First-principles data

| crystal | case | functional | remark | coating-induced work function change Δφ from the vacuum level shift under flat-band conditions [eV] |
|---|---|---|---|---|
| clean TiO$_{2}$ anatase (101) | ordered monolayer of the thiol C18H38S (R-SH → RS* + H*, R = octadecyl, H* on a surface anion), packing density 3.45 molecules/nm², 2 per supercell | rev-vdW-DF2 | this kind of calculation missed its lab check; such changes were mostly too negative; protons moved, so the layer isn't quite the equation's product | -1.70 |
| hydroxylated α-Al$_{2}$O$_{3}$(0001) (15.3 bridging OH/nm²) | ordered monolayer of the silanetriol C2H8O3Si (O-H* + R-Si(OH)3 → O-Si(OH)2R* + H2O, R = ethyl), packing density 3.41 molecules/nm², 2 per supercell | rev-vdW-DF2 | this kind of calculation missed its lab check; such changes were mostly too negative; the silanes aren't cross-linked | 1.42 |